| Crystal | Space group | Method | Remark | Alloy formation enthalpy from the P1 parent compounds Ag$_{2}$HPS$_{4}$ and Cu$_{2}$HPS$_{4}$ [meV/atom] |
|---|---|---|---|---|
| CuAgHPS4 | P1 | r2SCAN+D3(BJ) | doubtful: it includes the strain energy of another functional's geometry | 0.887 |